First-principles data

We ran ωB97M(2) with measured sublimation enthalpies and rev-vdW-DF2's formation energy of the solid on the reaction MoCl4(g) + 2 SiH3Cl(g) → MoSi2(s) + 6 HCl(g) (remark: the same calculation in ωB97M-V missed its lab check) and found that its heat of reaction at 298 K (ΔH) is -0.66 eV.

We ran r2SCAN+rVV10 on a gain peak (mostly the symmetric stretch of H bonded to Hf and Si) in the infrared difference spectrum (after less before, reacting groups only, field normal to the surface, 20 cm-1 line width) of the step O-H* + SiH3(NSi2H6) → O-SiH3* + disilazane on hydroxylated monoclinic HfO2(-111), with 2.3 terminal OH and 2.3 bridging OH per nm² (1.3 nm² cell) (remark: not checked against measurements; the product may have lower forms) and found that its IR intensity gain per cell, expressed as a single line of equal peak height is 99 km/mol.

When a C atom (bonded to 2 O and C) of intact adsorbed acetic acid on pristine Cu2O(111) (adsorbed at an areal density of 0.81/nm²) is calculated with r2SCAN ΔSCF on r2SCAN+rVV10 geometries (remark: not checked against measurements; another termination may be more stable; the surface is metastable, as it has a lower form; includes a rearrangement of the slab), the initial-state contribution to the C 1s core-level shift relative to C bonded to 2 O and C in gas-phase AcOH is 1.46 eV.

We ran PBEsol on the band of the antisymmetric C-H stretch of CH3 bonded to Si (6 modes per cell) at the reacting site after the step SiMe3(NMe2) → SiMe3* + NMe2* on clean GaAs(110) slab (computational cell 1.4 nm² in area) (remark: the product may have lower forms) and found that its intensity-weighted ⟨ν̃_harm⟩ is 3024 cm^-1.

When interstitial N at the Al-terminated θ-CuAl2(001)/Ta-terminated WC-type TaN(0001) coincidence interface (ground-state solute site, one solute per 1.08 nm² of interface, lattice-matched at 3:15 surface cells with a 15° twist, TaN strained by 0.1% and -3.7%) is calculated with r²SCAN (remark: an idealized interface, with no sites tried inside the TaN), the distance between the nitrogen solute and its closest aluminum neighbor is 1.86 angstrom, the QTAIM charge of the N solute is -2.54 e and the site volume of the N solute from Voronoi tessellation is 11.1 Å3.

We ran PBE0-D3(BJ)//ωB97X-D3(BJ) on the formation of MoH(SH)Cl4 from MoCl4 and H2S by gas-phase oxidative addition (remark: the same calculation in ωB97M-V missed its lab check on transition metals' reaction enthalpies; a species has a lower, rearranged form; the bond is only partly broken in the product) and found that its molar reaction enthalpy Δ_rH at T = 298 K is 100.8 kJ/mol.

We ran r2SCAN+rVV10 on the band of the free N-H stretch of hydrogen-bonded NH2 bonded to Hf and Si (one mode per cell) at the reacting site after the step N-H* + HfCl4 → N-HfCl3* + HCl on β-Si3N4(10-10) with 4.5 NH2/nm² and 4.5 NH/nm² (computational cell 1.3 nm² in area) (remark: not checked against measurements; the product may have lower forms) and found that its out-of-plane IR intensity per cell is 0.4 km/mol.

When the reaction NiCp(NO)(g) + 4 N2O(g) → Ni(s) + 5 CO(g) + 5/2 H2(g) + 9/2 N2(g) is calculated with rev-vdW-DF2 (remark: this method missed its lab check, putting depositions too far uphill), the ΔE_elec of reaction is -5.40 eV, the ΔG at 200 °C with each gas at 1 bar is -11.31 eV, the ΔG at 300 °C with each gas at 1 bar is -12.35 eV and the ΔG at 400 °C with each gas at 1 bar is -13.40 eV.

When an O atom (neighbours Ga at 1.88 Å (which has 4 O), Zn at 1.98 Å (4 O), In at 2.11 Å (5 O)) in amorphous InGaZnO4 (cooled at 270 K/ps) (defect-free, quenched sample 7, 1 eV broadening, energy scale calibrated to ZnO's measured peak) is calculated with r2SCAN with half a core hole (remark: such values missed their lab check; a learned potential made the glass), the oxygen K-edge photoabsorption onset (defined by σ reaching 0.25 Mb) is 531.56 eV, the E_centroid (O K-edge XAS, 528–548 eV) is 538.70 eV, the energy of the 1st of 3 peaks in the oxygen K-edge X-ray absorption spectrum is 533.0 eV, the absorption peak position E_peak at the O K edge (peak 2 of 3) is 536.3 eV and the O K-edge XANES peak position (peak 3 of 3) is 538.2 eV.

We ran transition-state theory with Eckart tunneling on ωB97M-V//ωB97X-D3(BJ) on the gas-phase protolysis HfF4 + CH3C(O)OH → Hf(CH3C(O)O)F3 + HF (remark: this method missed its lab check on rates; overstated, as the saddle lies below the reactants) and found that its log₁₀ reaction probability per collision (100 °C, high-pressure limit) is -1.2, its log₁₀ reaction probability per collision (200 °C, high-pressure limit) is -2.0, its log₁₀ reaction probability per collision (300 °C, high-pressure limit) is -2.6 and its log₁₀ reaction probability per collision (400 °C, high-pressure limit) is -2.9.

We ran PBEsol on the band of the Si-H stretch of SiH3 bonded to Si (one mode per cell) at the reacting site after the step Si2H6(g) → SiH3* + SiH3* (at two bonded surface atoms (bare Si and bare Ge)) on Si(110) surface with all other sites capped by H (computational cell 1.3 nm² in area) (remark: the product may have lower forms) and found that its harmonic frequency ω is 2163 cm^-1.

When B at the Σ3 (112)[1-10] symmetric tilt grain boundary (coherent twin) in bcc W (interstitial occupancy, solute areal density of 8.13×10¹⁴ cm⁻²) is calculated with r²SCAN, the minimum B–W separation is 2.10 angstrom, the QTAIM (Bader) atomic charge of the B solute is -1.19 e and the grain boundary expansion relative to the clean boundary, measured along the boundary normal is 0.39 angstrom.

When gaseous NbO(OH)3 (name: trihydroxooxoniobium) is calculated with binary-encounter-Bethe (BEB) theory on G0W0 levels//ωB97X-D3(BJ) (remark: not checked against measurements), the electron-impact ionisation rate coefficient for Maxwellian electrons at kT = 2 eV is 1.5e-16 m³/s, the electron-impact ionisation rate coefficient for Maxwellian electrons at kT = 3 eV is 1.6e-15 m³/s, the electron-impact ionisation rate coefficient for Maxwellian electrons at kT = 5 eV is 1.2e-14 m³/s and the electron-impact ionisation rate coefficient for Maxwellian electrons at kT = 10 eV is 7.1e-14 m³/s.

When antipolar orthorhombic (Pbca) ZrO2 (clamped to the polar phase's (011) plane at -1% biaxial strain, in its own lowest orientation) is calculated with r²SCAN (remark: not checked against measurements), the minimum pseudocubic lattice parameter is 5.046 angstrom, the middle pseudocubic lattice parameter is 5.093 angstrom and the longest pseudocubic lattice constant is 5.233 angstrom.

We ran TASK on r2SCAN geometries on CdTe (F-43m) with As on 3.12% of the Te sites (4.5×10²⁰ cm⁻³) (periodic array of neutral dopants, at the undoped r2SCAN+rVV10 lattice, no spin-orbit coupling) (remark: not checked against measurements) and found that its rms hole–defect scattering matrix element of the dopant multiplied by supercell volume Ω, for q = 0.48 Å⁻¹ at 0.18 eV from the valence band maximum is 84 eV Å³.

We ran r2SCAN ΔSCF on HSE06+D3(BJ) geometries on an O atom (bonded to 1 H at 0.96 Å and 2 Hf at 2.09 to 2.26 Å; bonded to the added H; 1.3 Å into the amorphous HfO2 from the interface) at interstitial H (charge +1; 0.5 Å into the amorphous HfO2 from the interface) in a stack of monolayer WS2 capped with amorphous HfO2 (remark: atoms' shifts narrowly missed their lab check; one small model of the interface) and found that its E_B − ⟨E_B⟩ for O 1s (average taken inside the amorphous HfO2 without the defect) is 1.65 eV.